{"compound": "tetragonal TiCoRu2B", "space_group": "P4/mbm", "method": "r2SCAN meta-GGA", "bulk modulus B [GPa]": 260}
{"compound": "monoclinic Cs3K3Ba4Ta2O12", "space_group": "Cm", "method": "r2SCAN+rVV10", "bulk modulus B [GPa]": 64}